Formula	Space group	System	Method	Result
Sn₂SiGe₂	R3m, rhombohedral	-2.4% isotropic strain within the (0001) plane	DFT-r2SCAN	strain normal to the (0001) plane 1.260 %
TaNb₂Co₂Al₇	Cm, monoclinic	+1.5% [010] uniaxial strain	PET-OMat-S (machine-learned potential)	energy relative to the unstrained cell 2.505 meV/atom; uniaxial stress, positive in tension 3.492 GPa
SrCa₃Ir₂Ag₂N₂	Pmma, orthorhombic	-	DFT-HSE06	calculated band gap 0.00 eV
PdSi₂	Fm3̄m, cubic	-	DFT-r2SCAN	density 5.625 g/cm³; mean distance to the nearest neighbour 2.498 Å; lattice constant a 5.769 Å; shortest distance from Pd to another atom 2.498 Å
Ta3W2Mo3	Pmmm	+2% biaxial strain in the (001) plane	DFT-r2SCAN	reflectance at 589 nm 53.87 %; refractive index at 193 nm 1.236
Mn₄GaGe₃	R3, rhombohedral	+3.6% isotropic strain within the (101̄0) plane	DFT-r2SCAN	net moment 1.23 μB per atom
KO₂I	C2/c, monoclinic	-	DFT-r2SCAN	mean electron mass 0.93 electron masses
Ta₅Pd₂	I4/mmm, tetragonal	-	DFT-PBEsol	energy of formation -0.22 eV per atom